{"formula": "w-BN(10-10) surface", "sg": "P6₃mc, #186", "case": "11.0 Å thick", "xc": "HSE06@PBE", "VBM depth below vacuum [eV]": 7.29}
{"formula": "GeSb2SeTe3", "sg": "Cm", "case": "sheet, 1 layer", "xc": "DFT-LDA", "remark": "doubtful", "VBM depth below vacuum [eV]": 4.73}
{"formula": "wurtzite CdS(11-20) surface", "sg": "P6₃mc, #186", "case": "8.4 Å thick", "xc": "DFT (PBE)", "VBM depth below vacuum [eV]": 6.12, "lab value": "CdS (P63mc): ionisation energy 7.21 eV"}
{"formula": "ordered Hf₀.₅Ti₀.₅O₂(001) surface", "sg": "C2/m, #12", "case": "14.5 Å thick", "xc": "PBE+U", "VBM depth below vacuum [eV]": 6.70}